{"formula": "Nb(CH3)3Cl2* → Nb(CH3)3Cl* + Cl* over Si-terminated NbSi2(10-12) in the presence of 6.5 CH3 per nm²", "case": "1.53 nm² cell", "xc": "RPBE//rev-vdW-DF2", "remark": "the barrier may be far too high, as the path may not begin at the reactant's lowest pose; the surface itself rearranges; the layer rearranges into a higher form than its reference, and a lower one may exist; may include a further rebuilding of the surface; no saddle was found on the path; it binds differently on the clean surface", "shift in the gas-referenced energy maximum of the proposed path relative to the clean surface [eV]": 3.60}